DFT results

Q: What does HSE06 give for FeOCl-type zirconium nitride bromide?
A: The theoretical least direct gap is 2.88 eV.

Q: What does VASP (RPBE) give for Ir3Zn on Os-covered Ir(111) with an applied strain of +2% at 210 °C?
A: The d-band centre is -1.89 eV, the lowest exchange energy with the second layer is 0.01 eV, the CO adsorption energy is -1.68 eV, the M-CO stretch of atop CO is 479 cm⁻¹ and the C-O stretch of atop CO is 2027 cm⁻¹.